DFT results

At the r2SCAN+rVV10 level, CsCaTmBr6 (P312) shows an average QTAIM charge of Cs of 0.88 e, an average QTAIM charge of Ca of 1.56 e, an average QTAIM charge of Tm of 2.05 e and an average QTAIM charge of Br of -0.75 e.

At the r²SCAN level, SrPd2Zn3 (P6/mmm) shows an average QTAIM charge of Sr of 1.36 e, an average QTAIM charge of Pd of -0.77 e and an average QTAIM charge of Zn of 0.06 e.

At the r²SCAN level, CaIrSiO₆ (No. 163) shows an average QTAIM charge of Ca of 1.68 e, an average QTAIM charge of Ir of 2.26 e, an average QTAIM charge of Si of 3.31 e and an average QTAIM charge of O of -1.21 e.

At the r²SCAN level, MgPd₄Ag₃ (No. 139) shows an average QTAIM charge of Mg of 1.60 e, an average QTAIM charge of Pd of -0.41 e and an average QTAIM charge of Ag of 0.01 e.

At the r2SCAN+rVV10 level, Rb2InSnBr5 (Cmc21) shows an average QTAIM charge of Rb of 0.85 e, an average QTAIM charge of In of 0.68 e, an average QTAIM charge of Sn of 1.18 e and an average QTAIM charge of Br of -0.71 e.

According to r²SCAN, sodium tetratungstate (Na₂W₄O₁₃) (No. 12) has an average QTAIM charge of Na of 0.91 e, an average QTAIM charge of W of 3.15 e and an average QTAIM charge of O of -1.11 e.

At the r2SCAN+rVV10 level, Si₂C₂H₃Cl₅ (No. 2) shows an average QTAIM charge of Si of 2.95 e, an average QTAIM charge of C of -1.12 e, an average QTAIM charge of H of 0.06 e and an average QTAIM charge of Cl of -0.77 e.

According to r2SCAN+rVV10, Sr2ThS4 (Pbam) has an average QTAIM charge of Sr of 1.54 e, an average QTAIM charge of Th of 2.39 e and an average QTAIM charge of S of -1.37 e.